Calculated properties

InCrO2 (R-3m) by DFT-LDA → density of states within about 0.4 eV of the Fermi level 0.386 states/eV per atom, spin polarisation near the Fermi level 72.53 %, largest spin moment on one atom 2.659 μB
La2ScRh4P3 (P-4m2), Sb substituting for P (8-fold site), 1 in 12 by DFT-LDA → density of states within about 0.4 eV of the Fermi level 0.626 states/eV per atom
Ti3Rh3Pt3Cu2Pd (P-1) by HSE06 hybrid DFT → density of states within about 0.4 eV of the Fermi level 0.229 states/eV per atom, energy of mixing from TiRhPtPd and TiRhPtCu in the Pmmm structure -8.238 meV/atom
TaNb3V2C3 (P3m1) by r2SCAN meta-GGA → density of states within about 0.4 eV of the Fermi level 0.455 states/eV per atom
Ca5Au2Sn (Fmmm) by AM05 → density of states within about 0.4 eV of the Fermi level 0.671 states/eV per atom
TiMo7 (R-3m), neutral molybdenum vacancy (V(Mo)) (site 3 of 3), cell size N_atoms = 32 by r²SCAN+SOC → density of states within about 0.4 eV of the Fermi level 0.649 states/eV per atom
Sr2MgIn7 (P-4m2), neutral carbon interstitial defect (C(i)), cell size N_atoms = 30 by BEEF-vdW → density of states within about 0.4 eV of the Fermi level 0.353 states/eV per atom
Pt9Sn2Bi (P4/mmm) by optPBE-vdW → density of states within about 0.4 eV of the Fermi level 0.508 states/eV per atom
PdAu4InSn2 (Pm), As substituting for Sn (next to 6 Au, 2 In and 2 Pd), 1 in 8 by r2SCAN meta-GGA → density of states within about 0.4 eV of the Fermi level 0.319 states/eV per atom
Ba2CoZnN (P4/mmm), gallium atom occupying a cobalt lattice site (Ga(Co)), substitution level 1/6 by optB88-vdW → density of states within about 0.4 eV of the Fermi level 0.646 states/eV per atom
dicalcium cuprate (Immm), lithium atom occupying a copper lattice site (Li(Cu)), substitution level 1/5 by r²SCAN+SOC → density of states within about 0.4 eV of the Fermi level 0.115 states/eV per atom
NiSn2 (Fm-3m), neutral nickel self-interstitial (Ni(i)), cell size N_atoms = 24 by r²SCAN-L → density of states within about 0.4 eV of the Fermi level 0.428 states/eV per atom
Sc4IrZn3 (P4/mmm) by vdW-DF-C09 → density of states within about 0.4 eV of the Fermi level 0.642 states/eV per atom
Y2Ni4CuAs3 (P-4m2), neutral Ni-on-As antisite (5-fold site), 30-atom cell by HISS (remark: doubtful: the average over energy may be far from the value at the Fermi level itself, and can even change the other way) → density of states within about 0.4 eV of the Fermi level 0.340 states/eV per atom
Y3Ru2Al9 (Immm), neutral Y vacancy (17-fold site), 42-atom cell by sX-LDA → density of states within about 0.4 eV of the Fermi level 0.420 states/eV per atom
Ga2S2Te (C2/m) by DFT-LDA → density of states within about 0.4 eV of the Fermi level 0.267 states/eV per atom
Au2Cu3InSn6 (P-3m1), neutral tin vacancy (V(Sn)) (site 2 of 3), cell size N_atoms = 36 by SOGGA11 → density of states within about 0.4 eV of the Fermi level 0.388 states/eV per atom
Cr3Pd (Pm-3n) by SOGGA → density of states within about 0.4 eV of the Fermi level 1.349 states/eV per atom
HfZrCTe (P63mc) by r²SCAN+D3(BJ) → density of states within about 0.4 eV of the Fermi level 0.246 states/eV per atom
Ta2W2MoRu5 (P2/m), neutral molybdenum antisite on the ruthenium site (Mo(Ru)) (next to 6 Ru, 4 Ta and 4 W), cell size N_atoms = 30 by HSE06 hybrid DFT → density of states within about 0.4 eV of the Fermi level 0.263 states/eV per atom
Ta4MnSi (P4/mcc) by DFT-LDA → density of states within about 0.4 eV of the Fermi level 1.026 states/eV per atom
Mo5CrC6 (Imm2) by r2SCAN meta-GGA → density of states within about 0.4 eV of the Fermi level 0.244 states/eV per atom
SrNiCuGa (R3m), calcium atom occupying a strontium lattice site (Ca(Sr)), substitution level 1/8 by r2SCAN meta-GGA → density of states within about 0.4 eV of the Fermi level 0.505 states/eV per atom
hexagonal titanium diboride, calcium atom occupying a titanium lattice site (Ca(Ti)), substitution level 1/8 by HSEsol → density of states within about 0.4 eV of the Fermi level 0.138 states/eV per atom